DFT results

When an N atom (in C6H18N3Zr; bonded to 2 C and Zr, and to Zr of the surface; one of 2 alike) of the adsorbed product of the step O-H* + Zr(NMe2)4 → O-Zr(NMe2)3* + HNMe2 on hydroxylated monoclinic ZrO2(-111), with 4.5 bridging OH per nm² (coverage 0.75 per nm²) is calculated with HSE06 ΔSCF on r2SCAN+rVV10 geometries (remark: not checked against measurements; the product may have lower forms), the nitrogen 1s binding energy minus that of nitrogen bonded to 2 carbon atoms and one zirconium atom in gaseous Zr(NMe2)4 is -0.18 eV.
When an N atom (bonded to 3 Si at 1.76 to 1.80 Å; 0.4 Å into the Si from the interface) in a stack of Si<sub>3</sub>N<sub>4</sub> on (001) silicon is calculated with r2SCAN ΔSCF on HSE06 geometries (remark: atoms' shifts narrowly missed their lab check; one small model of the interface; includes this model's interface dipole), the N 1s BE shift (reference: mean peak position inside the amorphous Si<sub>3</sub>N<sub>4</sub> film) is -0.31 eV.
When Ir<sub>i</sub> in beta-silicon nitride (charge -1, atom: N with 3 Si at 1.73 to 1.82 Å and 1 Ir at 2.15 Å, 2.2 Å from the defect) is calculated with HSE06 ΔSCF on r2SCAN geometries (remark: such values missed their lab check), the N 1s core-level shift relative to the same site in the perfect crystal is -0.24 eV and the ΔE<sub>B</sub>(N 1s) relative to the perfect-crystal N site average is -0.14 eV.
When an N atom (in C6H20Hf2N3O3; bonded to 2 C and Hf; one of 3 alike) of the adsorbed product of the step Hf-O-H* + Hf(NMe2)4 → Hf-O-Hf(NMe2)3* + HNMe2 (earlier: HfCl4 binds at O-H and loses Cl as HCl, then H2O replaces the grafted group's Cl with OH, releasing HCl (three times)) on low-cristobalite SiO<sub>2</sub> (101) facet terminated by single silanols at 4.9/nm² (0.61 nm⁻² coverage) is calculated with PBEsol ΔSCF on r2SCAN+rVV10 geometries (remark: not checked against measurements; the product may have lower forms), the N 1s core-electron binding energy shift (ΔCEBE) relative to N coordinated by 2 C and one Hf in the free TDMAH molecule is -0.04 eV.
We ran r2SCAN ΔSCF on HSE06 geometries on an N atom (bonded to 3 Si at 1.70 to 1.82 Å; 5.8 Å into the amorphous Si3N4 from the interface) in a stack of SiO2 on Si3N4 (remark: atoms' shifts narrowly missed their lab check; one small model of the interface) and found that its N 1s BE shift (reference: mean peak position inside the amorphous Si<sub>3</sub>N<sub>4</sub> film) is 0.35 eV.
We ran r2SCAN ΔSCF on HSE06 geometries on an N atom (bonded to 1 Al at 1.81 Å and 2 Ga at 1.85 Å; 3.7 Å from the defect's centre; 1.0 Å into the Al0.25Ga0.75N from the interface at the N face (000-1) of Al0.25Ga0.75N) at an N vacancy (charge -1; 2.3 Å into the amorphous Si3N4 from the interface at the N face (000-1) of Al0.25Ga0.75N) in a stack of Si<sub>3</sub>N<sub>4</sub> on polar Al<sub>0.25</sub>Ga<sub>0.75</sub>N surfaces (remark: atoms' shifts narrowly missed their lab check; one small model of the interface; includes a wider rearrangement of the stack; a bond of the stack has broken) and found that its N 1s chemical shift relative to the same atom in the absence of the defect is -2.74 eV.
When an N atom (bonded to 2 C and Hf, and to Hf of the surface; one of 2 alike) of intact adsorbed Hf(NEtMe)4 on hydroxylated monoclinic HfO<sub>2</sub>(-111) surface (2.3 terminal OH/nm², 2.3 bridging OH/nm²) (0.76 nm⁻² coverage) is calculated with HSE06 ΔSCF on r2SCAN+rVV10 geometries (remark: not checked against measurements), the binding-energy offset of the N 1s photoemission line from that of N bonded to one Hf and 2 C in Hf(NMeEt)4 gas is -0.08 eV.
We ran RPBE ΔSCF on r2SCAN+rVV10 geometries on an N atom (bonded to 2 C and Ti) of intact adsorbed Ti(NMe2)4 on bare CoSi2(111), ending in a Si-Co-Si trilayer (coverage 0.91 per nm²) (remark: not checked against measurements; the hole is probably overscreened in this small cell) and found that its N 1s core-electron binding energy shift (ΔCEBE) referenced to N attached to 2 C and one Ti in gaseous Ti(N(CH3)2)4 after addition of the work function of the surface without adsorbates is 0.31 eV.